Simulation summary

With r²SCAN+rVV10 with HSE06 band edges, we obtain for P-31c Ti3O(0001) on P-3m1 Mg3Sb2(10-11), fit 2 (remark: this method failed a lab check: a barrier's change between two metals on one substrate) an n-type Schottky barrier height of -0.223 eV and a p-type Schottky barrier height of 0.741 eV.
Calculations on bcc W(110) on YAlO₃(001) with r²SCAN+rVV10 (remark: this method failed a lab check: work of separation) yield a separation work of 2.11 J/m^2.
With r²SCAN+rVV10, we obtain for P21/m Pt6Si5(001) on P42/mnm TiO2(100) a d_min (film–substrate) of 1.69 Å and an interface dipole Δ of -0.361 eV.
With r2SCAN, we obtain for LiCa₂YZr₂Ti₂O₁₂ (P4₂, No. 77) a calculated minimum direct energy gap of 3.53 eV.
With r²SCAN+rVV10 with HSE06 band edges, we obtain for monolayer antimonene on ZrN(100) (remark: the sheet didn't stay whole; this method failed a lab check: a barrier's change between two contacts, against spectra) an n-type Schottky barrier height of 0.565 eV and a p-type Schottky barrier height of 0.904 eV.
With r²SCAN+rVV10, we obtain for AgCl(111) on K₂PdCl₄(100), fit 2 a separation work of 0.485 J/m^2, a d_min (film–substrate) of 2.69 Å and an interface dipole Δ of 3.26 eV.
Calculations on ErSi deposited on GaP(001) with r²SCAN with HSE06 band edges (remark: this method failed a lab check: a barrier's change between two contacts on one III–V crystal; this method failed a lab check: a barrier's change between two nitrides or other such compounds on Si or Ge; 4f levels left out) yield an n-type Schottky barrier height of 0.980 eV and a p-type Schottky barrier height of 1.25 eV.
Calculations on TiO₂(101) (P4₂/mnm) contacted by monoclinic MoO₂(010), fit 2 with r²SCAN+rVV10 with HSE06 band edges (remark: this method failed a lab check: a barrier's change between two metals on one substrate) yield an n-type Schottky barrier height of 0.909 eV and a p-type Schottky barrier height of 2.47 eV.